DFT results

* chlorine-passivated silicon (111) surface, reaction SiH2(g) + Cl* → SiH2Cl* (insertion in a surface bond) at a surface Si atom, 1.15 nm² cell: r2SCAN+rVV10 (remark: not checked against measurements; other bonds change too; the saddle covers only part of the step; the saddle may be that of another motion) ΔE‡ (from an intermediate) 2.28 eV